First-principles data

a-InGaZnO4 at a low density of 4.75 g/cm³, O atom (bonded to 2 In, 1 Ga and 1 Zn; 2.84 Å from the defect) at an O vacancy holding two H (charge 0; as two H on metals; the missing O was bonded to 1 In and 3 Zn; nearest metals Zn at 1.9 Å, In at 2.0 Å, Zn at 2.1 Å, Zn at 2.9 Å and Zn at 3.1 Å) | DFT (r2SCAN) (remark: not checked against measurements; a learned potential made the glass; with the core hole its sign may differ) | initial-state O 1s binding energy relative to the average for oxygen in the defect-free film: 0.18 eV | ΔEB(O 1s, initial state) with respect to the same site in the defect-free cell: -0.16 eV